Calculations on the (331) surface of Zr6Re2Os [Cmcm] with r2SCAN yield a workfunction of 4.12 eV.
Calculations on tetragonal Bi5Nd10O11 [I4/m, tetragonal] with r2SCAN+rVV10 yield a net transport spin polarization along the majority-spin direction of 42 %, an RMS Fermi velocity vF,rms of 3.52 10⁵ m/s, a smallest principal plasma frequency of 0.15 eV, a ρλ product of 63.5 10⁻¹⁶ Ω m², a (ρλ)_min (best transport axis) of 42.5 10⁻¹⁶ Ω m² and a ħω_p (largest principal component) of 2.13 eV.
Calculations on hexagonal Os2B [P6_3/mmc, hexagonal] with phonons alone in r2SCAN, at 300 K yield a r2SCAN electron mean free path at room temperature of 12.2 nm.
Calculations on chalcopyrite CdSiAs2 (wavelength: 850, thickness: 800, diameter: 10, bias: 2.8, gap: HSE06, bands: hse06) with HSE06, with r2SCAN's spin-orbit correction yield a calculated bandgap of the photodiode absorber of 1.47 eV.
With r2SCAN, we obtain for hexagonal BeCaGe [P6_3/mmc, hexagonal] a G of 53 GPa and a Young's modulus (Y) of 124 GPa.
With r2SCAN+rVV10, we obtain for tetragonal BeZnS2 [I-42d, tetragonal] (temperature: 300) a largest principal value of the r2SCAN BTE lattice thermal conductivity tensor at room temperature of 22.55 W/m-K, an isotropic average of the lattice thermal conductivity tensor at room temperature without isotopic disorder (phonon Boltzmann equation, r2SCAN meta-GGA) of 23.59 W/m-K, a proportion of heat-carrying phonon scattering due to four-phonon interactions in an r2SCAN BTE calculation at room temperature of 7.2 %, a mean free path above which phonons carry half of the heat at room temperature (Boltzmann transport, r²SCAN) of 262.2 nm, a lattice thermal conductivity κa at room temperature from r2SCAN BTE calculations of 22.55 W/m-K and a b-axis κl at room temperature obtained by solving the BTE with the r²SCAN functional of 22.55 W/m-K.
With HSEsol, we obtain for trigonal CuPb4Se4I [P3m1, trigonal] a calculated direct gap Eg^dir of 0.89 eV, a ρ of 7.90 g/cm^3 and an energy relative to competing phases of 26 meV atom⁻¹.
With PBEsol, we obtain for rhombohedral Ta2SrNaO6 [R-3, rhombohedral] a magnetic moment of 0.00 Bohr magnetons per atom.
Calculations on orthorhombic BePtSc [Cmcm, orthorhombic] with r2SCAN yield a volume per atom of 15.4 A^3/atom.
Calculations on monoclinic MnY2O5 [C2/m, monoclinic] with PBEsol yield a magnetic moment of 0.00 Bohr magnetons per atom.
Calculations on Rb21Ge5O4 [I-4] with PBEsol yield a magnetic moment of 0.00 Bohr magnetons per atom.
Calculations on trigonal LuLiO2 [P3m1, trigonal] with r2SCAN yield a formation enthalpy of -3.12 eV/atom.
With r2SCAN+DMFT at 600 K with a fixed double counting, we obtain for rhombohedral V2B2C [R-3m, rhombohedral] (double counting: fixed, kelvin: 600) a proportion of states on the magnetic ions at the poorer edge of the DMFT band gap, defined as 0 if the gap is absent or set by a broad band of 0.00 %.
Calculations on orthorhombic SnTl2TeS2 [Cmcm, orthorhombic] with r2SCAN yield an ion-clamped dielectric constant (r²SCAN) of 8.61.
With r2SCAN, we obtain for Ba4Ca2LaAgHf8O24 [Pm] (temperature: 300) a largest principal value of the r2SCAN BTE lattice thermal conductivity tensor at room temperature of 1.63 W/m-K, an isotropic average of the lattice thermal conductivity tensor at room temperature without isotopic disorder (phonon Boltzmann equation, r2SCAN meta-GGA) of 1.52 W/m-K, a proportion of heat-carrying phonon scattering due to four-phonon interactions in an r2SCAN BTE calculation at room temperature of 15.5 %, a mean free path above which phonons carry half of the heat at room temperature (Boltzmann transport, r²SCAN) of 4.5 nm, a lattice thermal conductivity κa at room temperature from r2SCAN BTE calculations of 1.58 W/m-K and a b-axis κl at room temperature obtained by solving the BTE with the r²SCAN functional of 1.34 W/m-K.
With r2SCAN, we obtain for tetragonal PbK4Ge3 [I-4, tetragonal] a volume per atom of 33.5 A^3/atom.
With r2SCAN+rVV10, we obtain for tetragonal SnY5S4 [I4/m, tetragonal] a magnetic moment of 0.00 Bohr magnetons per atom.
With r2SCAN, we obtain for tetragonal GaCoLi2 [I-4m2, tetragonal] a ρ of 4.53 g/cm^3, an energy relative to competing phases of 149 meV atom⁻¹, a cohesive energy Ec of 2.77 eV/atom and a D(EF) of 0.38 per eV per atom.
Calculations on rhombohedral ScAgTe2 [R3m, rhombohedral] (temperature: 300) with r2SCAN yield a phonon thermal conductivity along the c axis at room temperature from r2SCAN Boltzmann transport calculations of 1.00 W/m-K.
Calculations on monoclinic PtFeSb6 [C2/m, monoclinic] (temperature: 300, grain: 50) with HSE06 (remark: k-mesh untested) yield a largest principal value of the lattice thermal conductivity tensor at room temperature (HSE06, phonon BTE) of 14.62 W/m-K, a HSE06-BTE average κ_lat at room temperature with no isotope scattering of 13.85 W/m-K, a HSE06 lattice thermal conductivity in the a direction at room temperature from the phonon BTE of 13.42 W/m-K, a phononic thermal conductivity κph parallel to the crystallographic b axis at room temperature from the BTE at the HSE06 level of 13.13 W/m-K and a phonon thermal conductivity along c at room temperature from Boltzmann transport calculations with the HSE06 hybrid functional of 14.60 W/m-K.
Calculations on LiNbO3-type TiZnO3 [R3c, rhombohedral] (temperature: 300) with r2SCAN yield a largest principal value of the r2SCAN BTE lattice thermal conductivity tensor at room temperature of 5.68 W/m-K, an isotropic average of the lattice thermal conductivity tensor at room temperature without isotopic disorder (phonon Boltzmann equation, r2SCAN meta-GGA) of 5.27 W/m-K, a proportion of heat-carrying phonon scattering due to four-phonon interactions in an r2SCAN BTE calculation at room temperature of 11.8 %, a mean free path above which phonons carry half of the heat at room temperature (Boltzmann transport, r²SCAN) of 33.4 nm, a lattice thermal conductivity κa at room temperature from r2SCAN BTE calculations of 5.01 W/m-K and a b-axis κl at room temperature obtained by solving the BTE with the r²SCAN functional of 5.01 W/m-K.
With r2SCAN+rVV10, we obtain for orthorhombic PtSiS [Pca2_1, orthorhombic] (temperature: 300) a largest principal value of the r2SCAN BTE lattice thermal conductivity tensor at room temperature of 42.88 W/m-K, an isotropic average of the lattice thermal conductivity tensor at room temperature without isotopic disorder (phonon Boltzmann equation, r2SCAN meta-GGA) of 38.16 W/m-K, a proportion of heat-carrying phonon scattering due to four-phonon interactions in an r2SCAN BTE calculation at room temperature of 3.9 %, a mean free path above which phonons carry half of the heat at room temperature (Boltzmann transport, r²SCAN) of 213.0 nm, a lattice thermal conductivity κa at room temperature from r2SCAN BTE calculations of 39.40 W/m-K and a b-axis κl at room temperature obtained by solving the BTE with the r²SCAN functional of 28.92 W/m-K.
Calculations on monoclinic HfBi2O4S [Pc, monoclinic] with r2SCAN+rVV10, averaged at 300 K yield an avg. mh* of 1.26 m_0.
Calculations on orthorhombic SnGeTe2 [Pmc2_1, orthorhombic] with r2SCAN+rVV10 yield a G of 16 GPa and a Young's modulus (Y) of 40 GPa.
Calculations on monoclinic CuAgSiTe3 [Cc, monoclinic] (temperature: 300, bands: hse06, carriers: holes, doping: 19) with AMSET without the carriers' screening of phonons (r2SCAN's bands fitted to HSE06's, with spin-orbit coupling) yield a μp at room temperature from AMSET of 545 cm²/Vs, an AMSET hole mobility along the second-best axis at room temperature of 282 cm²/Vs, a fraction of hole scattering due to polar phonons in the pure crystal at room temperature of 92 %, a hole POP scattering rate at room temperature (undoped crystal) of 11.1 per ps, an AMSET carrier mobility at a p-type doping level of 10¹⁹ cm⁻³ and T = 300 K of 204 cm²/Vs and a σ (p = 10¹⁹ cm⁻³, 300 K, AMSET) of 327 S/cm.
Calculations on a (01-18)-oriented surface of rhombohedral BC2N [R3m, rhombohedral] with r2SCAN (remark: may be polar) yield a surface energy σ of 3.33 J/m².
With HSE06, we obtain for triclinic InO4N [P-1, triclinic] (carriers: electrons) a HSE06 electron effective mass along the lightest direction of 0.38 m_0, a HSE06 conduction-band effective mass in the heavy-mass direction of 3.16 m_0, an electron density-of-states effective mass (HSE06) of 0.76 m_0, an assured electron DOS mass mde calculated with the HSE06 hybrid functional of 0.76 m_0, a HSE06 Fermi surface complexity factor for electrons of 1.4 and an assured HSE06 conduction-band complexity factor of 1.4.
Calculations on BeBON [R3m] with G₀W₀@r2SCAN yield a calculated min. direct gap (G0W0, incl. SOC) of 8.71 eV and a smallest vertical gap minus band gap by single-shot GW including spin-orbit effects of 1.11 eV.
Calculations on hexagonal GeSb2Te [P6_3mc, hexagonal] with r2SCAN+rVV10 yield a formation enthalpy of -0.02 eV/atom.
Calculations on cubic SnZnNiSc [F-43m, cubic] with r2SCAN yield a r2SCAN electron-phonon resistivity at room temperature in the lowest-resistivity direction of 33.30 μΩ cm, a ρ_max/ρ_min over crystal directions in r2SCAN of 1.00, an electrical resistivity due to phonon scattering at 77 K, calculated with Ziman's formula and the r2SCAN functional of 7.14 μΩ cm, a r2SCAN phonon-limited TCR at room temperature of 0.344 % per K, a τ_Drude (300 K, r2SCAN) of 5.2 fs and a ħω_p (r²SCAN) of 5.33 eV.
Calculations on a (1 0 1)-oriented surface of monoclinic Sn2Ga3InBe2As8 [P2, monoclinic] with r2SCAN yield a surface energy σ of 0.74 J/m².
With r2SCAN+rVV10, we obtain for the (0001) surface of CaSn2N2 [R-3m] a surface energy σ of 0.16 J/m².